DFT results

| formula | symmetry | method | remark | calculated Eg (with SOC) [eV] | expt. |
|---|---|---|---|---|---|
| TaRhPtZn | I-4m2 | r²SCAN | - | 0.00 | - |
| Sr3Ir2Ga4 | C2/m | r²SCAN | - | 0.00 | - |
| BaPt6Ga12 | R-3m | r²SCAN | - | 0.00 | - |
| Pr5Tl3 | I4/mcm | r²SCAN | 4f levels left out | 0.00 | - |
| Mg2SnS | R-3m | HSE | - | 0.00 | - |
| NaAg2US4 | I-4m2 | r²SCAN | - | 0.00 | - |
| UPuFeRu | F-43m | r²SCAN | - | 0.00 | - |
| Sc2RuAu | Fm-3m | r²SCAN | - | 0.00 | - |
| Ba3PuNb2O9 | P-3m1 | r2SCAN+U | - | 0.00 | - |
| RhBi | Pnma | HSE | - | 0.00 | RhBi (B8_1, P63/mmc): band gap = 0 eV (a metal, no gap) |
| ordered YNi2Sb0.5As1.5 | P-4m2 | HSE | - | 0.00 | - |
| Cs8Au5I | I-4 | r²SCAN | - | 0.00 | - |
| Ta2Cr3Al | R-3m | r²SCAN | - | 0.00 | - |
| Ca3IrAl3Si2 | P-62m | r²SCAN | - | 0.00 | - |
| Cd8Te7Se | F-43m | HSE | - | 1.11 | - |
| Li6UTi2N6 | P-31m | r²SCAN | - | 0.00 | - |